Within r2SCAN, Co5Ni4Al11 in R-3m is found to have a magnetic moment per atom of 0.00 μB/atom.
O1 Y1 in P4/nmm, No. 129 was studied in r²SCAN+rVV10, where its cell volume per atom equals 21.1 Å³/atom.
B6 Hf2 Zr1 in P6/mmm, No. 191 was studied in r2SCAN, where its modulus of elasticity in shear equals 246 GPa and its Young's modulus E equals 558 GPa.
Within r2SCAN, Ga1 In1 Mg3 O6 in R3m, No. 160 is found to have an enthalpy of formation of -2.49 eV/atom.
Cu2 Ni1 O4 Ti1 in P2/c, No. 13 was studied in r²SCAN+U, where its enthalpy of formation equals -1.76 eV/atom.
Within r2SCAN, Ca1 La2 O12 W2 Y2 in C2/m, No. 12 is found to have a bulk elastic modulus of 135 GPa.
Within r2SCAN, the (10-14) surface of Mg25Al2O28 in R-3m is found to have an IP of 4.62 eV.
Within HSE06, H1 N5 Sc2 Ti2 in C2, No. 5 is found to have a magnetic moment per atom of 0.00 μB/atom.